H3Sn2PCO3Cl2 (space group P-1), N substituting for C, 1 in 4 by SCAN+rVV10 (remark: doubtful: it includes the strain energy of another functional's geometry) → substitutional energy 1.1 eV
Ag<sub>4</sub>Pd<sub>2</sub>Ni<sub>2</sub>Mg (space group Immm, no. 71) by BEEF-vdW → near-Fermi-level density of states (DOS, window half-width ≈ 0.4 eV) 1.023 states/eV per atom, mixing enthalpy with respect to I4/mmm MgPd<sub>4</sub>Ag<sub>4</sub> and I4/mmm MgNi<sub>4</sub>Ag<sub>4</sub> 18.73 meV/atom
TaSn2S4Se2, sheet by vdW-DF2 → near-Fermi-level density of states (DOS, window half-width ≈ 0.4 eV) 0.285 states/eV per atom
ScFeC2 (space group P4/nmm), (100) surface, 8.3 Å film by HSE06 (remark: doubtful: the k-mesh, or the interpolation on it, may be too coarse) → workfunction 3.5 eV